DFT results

Ni impurity in the (111) Σ7 twist grain boundary of FCC Cu (solute at the most compressed Cu site of the GB, 1 atom per 1.16 nm²) was studied in r²SCAN (remark: this method missed its lab check), where its impurity segregation energy with respect to the substitutional position in bulk Cu (negative = attractive) equals 0.02 eV.

magnesium at the coincidence-site-lattice interface between copper (111) and tantalum-terminated rock-salt TaN(111) (substituting on the most compressed Cu site, one solute atom per 0.72 nm², matched at 13:9 surface cells, rotated by 13.9°, TaN strained by -2.3% and -2.3%) was studied in r²SCAN (remark: not checked against measurements; an idealized interface, with no sites tried inside the TaN; the partner has distorted), where its impurity segregation energy with respect to the substitutional position in bulk Cu (negative = attractive) equals 0.59 eV.

Within r²SCAN, interfacial Li in the Cu(111)/N-TiN(111) coincidence interface (N-terminated TiN) (0.66 nm² of interface per solute atom, surface cell ratio 4:3, relative rotation 30°, residual TiN strain -2.4% / -2.4%) (remark: not checked against measurements; an idealized interface, with no sites tried inside the TiN) is found to have an impurity segregation energy from substitutional solution in bulk copper, energetically most favourable site (negative if bound) of -1.12 eV.